compound & symmetry & case & method & E$_{vac}$ − E$_F$ [eV] \\
\hline
Ba2Ac3O2N3 & I4/mmm & (001) surface & r2SCAN+rVV10 & 1.59 \\
ZrRe2 & R-3m & (11-20) surface & DFT-r2SCAN & 4.28 \\
Pt3Au3Zn2Al4 & P-3m1 & (11-20) surface & DFT-r2SCAN & 4.84 \\
C16 Zr$_2$Ni(3 3 2) & I4/mcm & no spin & DFT-r2SCAN & 3.82 \\